r²SCAN ΔSCF on r²SCAN+rVV10 geometries gives a surface Si atom (bonded to H and 3 N; 0.5 Å above the adsorbate-free surface's top heavy atom) beside reacted SiH4 (split into SiH3 (on N) and H (on Si)) on bare (10-10) face of beta-Si3N4 (adsorption density 0.76 nm⁻²) (remark: its lab check passed, but had no case like this; other products may be lower) a Si 2p3/2 binding energy (referenced to the vacuum level of the adsorbate-free surface, calibrated to one measured line) of 107.35 eV, a binding energy offset of the silicon 2p3/2 photoemission peak from the substrate's own peak of -0.04 eV, an initial-state contribution to the Si 2p3/2 core-level shift relative to the substrate peak of -0.29 eV and a ΔBE_final(Si 2p3/2) vs. substrate peak of 0.25 eV.